{"formula": "Si", "case": "N(Si) defect, charge 0, spin 1/2, about C3v symmetry, nucleus: Si with 3 Si at 2.32 Å, with the most spin", "xc": "r2SCAN on HSE06 geometries", "spin density integrated over the atom's Voronoi cell [electrons]": 0.538}